Computed values

DFT-LDA predicts that the V_Tl[0] defect (5-fold site) in triclinic Tl₂Se₂O₅ (P1) (27-atom cell) has a net spin moment of the cell of 0.991 μB and a largest spin moment on one atom of 0.287 μB. r²SCAN gives trigonal BiSb₃Si₆S₁₈ (P3) (remark: doubtful: the cell and its end members may not have kept one structure) an energy of mixing from Bi2Si3S9 and Sb2Si3S9 in the P63/m structure of 1.019 meV/atom. GGA-PBEsol predicts that the (001) surface of monoclinic RbNaCdO₂ (C2/c) (9.6 Å film) has an ionization potential of 3.53 eV. SCAN+rVV10 predicts that hexagonal Mg₁₅Sc (P6̄m2) has a density of states within about 0.4 eV of the Fermi level of 0.473 states/eV per atom. rev-vdW-DF2 gives the Ga_Si defect in trigonal W₂Mo₄C₅Si (P3m1) (1 in 4) a density of states within about 0.4 eV of the Fermi level of 0.364 states/eV per atom. GGA-PBEsol predicts that Fe5Ge (P-3m1) has a magnetic moment of 1.64 μB/atom. DFT-LDA predicts that S substituting for O (1-fold site) in Bi2TiO5 (Cmc21) (1 in 20) (remark: doubtful: it includes the strain energy of another functional's geometry) has a substitution energy of 3.04 eV. SevenNet-0 (machine-learned potential) gives orthorhombic TiRuBi₂O₈ (Amm2) a highest zone-centre vibration of the computed cell of 736.9 cm⁻¹. SevenNet-0 (machine-learned potential) predicts that Ca2Au4SO7 (P1) (middle pair) has an interaction energy of the pair (negative for attraction) of 0.000 eV. r²SCAN gives the Laᵢ[0] defect in trigonal La₉In₃N₂ (P3̄m1) (28-atom cell, from the pure elements) a formation energy of 2.64 eV. HSE gives the In_Bi defect (9-fold site) in tetragonal La₇Bi₃N₂ (I4/mmm) (1 in 6) a density of states within about 0.4 eV of the Fermi level of 0.592 states/eV per atom. rMS-RPBEl gives the Ni_Co defect in monoclinic Li₂CoCrO₄ (P2/m) (1 in 8) a net spin moment of the cell of 1.035 μB and a largest spin moment on one atom of 2.746 μB.